Within DFT-PBE, ordered In0.5Al0.5N (P3m1) is found to have a computed electronic band gap of 0.99 eV. Experiment gives In0.5Al0.5N (alloy, wurtzite, P63mc) an optical gap of 2.56 eV (film, sputtered on sapphire, degenerate n-type 10^20-10^21 cm-3, Burstein-Moss shifted).
Pb2Si3C3Sn2 (R3m) (at 8 GPa) was studied in DFT-r2SCAN, where its computed electronic band gap equals 0.00 eV.